Task: estimate the B1WC result for Rb replacing K in KGaH (No. 12) (1-in-24 replacement) (remark: doubtful).
Answer: computed widest gap near the Fermi level 0.457 eV and computed gap between filled and empty levels 0.457 eV

Q: What does DFT-r2SCAN give for Cu₄ZnCoPb₂Se₈ (No. 38)?
A: The magnetic moment is 0.14 μB/atom.

Task: estimate the DFT-r2SCAN result for a neutral vacancy on the Ni sublattice in Ru₃CoNi₂Al₆ (No. 139) (supercell of 24 atoms).
Answer: density of states within about 0.4 eV of the Fermi level 0.260 states/eV per atom

Task: estimate the DFT-HSE06 result for the (110) surface of Ti2Nb2CN3 (P4/mmm) (4.3 Å film) (remark: doubtful: it includes the strain energy of another functional's geometry).
Answer: surface energy 1.46 J/m2

Q: What does DFT-PBEsol give for the (010) surface of Co2Hf3Ge4 (C2/m) (6.0 Å film)?
A: The work function is 4.44 eV.

Task: estimate the DFT-r2SCAN result for neutral Ga on the Sc site in Y₂ScGaN (No. 123) (30-atom supercell, referenced to the pure elements).
Answer: formation energy 1.68 eV

Task: estimate the PBEsol+DMFT result for Ti replacing Hf (site 3 of 5) in Hf₅ZrC₃N₃ (No. 156) (1-in-15 replacement).
Answer: largest lasting moment of a d shell in the paramagnet 0.060 μB and largest instantaneous moment of a d shell 1.497 μB

Task: estimate the DFT-HSE06 result for Cu replacing Zn in RbNaZnS₂ (No. 15) (1-in-6 replacement).
Answer: substitution energy 1.82 eV

Q: What does DFT-HSE06 give for NiCo₂Ge₂(112̄0) (No. 187) (thickness t = 3.9 Å) (remark: not the ground state)?
A: The work function is 4.73 eV.

Task: estimate the DFT-r2SCAN result for Ba₂LuWO₆(110) (No. 225) (thickness t = 8.8 Å).
Answer: mean distance to the nearest neighbour 2.117 Å, distance between the film's outermost nuclei 8.341 Å and shortest distance between two atoms 1.791 Å

Task: estimate the HSE12 result for the (010) surface of HfZr2MoC4 (C2/m) (6.4 Å film).
Answer: work function 3.58 eV

Task: estimate the DFT-PBEsol result for Ag replacing Zn in zinc-blende ZnSe (No. 216) (1-in-16 replacement).
Answer: substitution energy 1.88 eV

Q: What does r²SCAN+D4 give for Mg6CdZnS8 (P4/mmm)?
A: The computed widest gap near the Fermi level is 0.755 eV and the computed gap between filled and empty levels is 0.755 eV.

Task: estimate the optB86b-vdW result for a 2D slab of W₂Mo₃S₉Se (remark: doubtful).
Answer: ionization potential 5.86 eV

Task: estimate the DFT-PBEsol result for a (001)-oriented film of manganese disilicide (thickness: approx. 15 Å).
Answer: density of states within about 0.2 eV of the Fermi level 0.519 states/eV per atom, spin polarisation near the Fermi level 20.56 % and largest spin moment on one atom 0.912 μB

Q: What does DFT-PBEsol give for Mg₃Zn₃Se₄O₂ (No. 155)?
A: The formation energy is -0.94 eV/atom.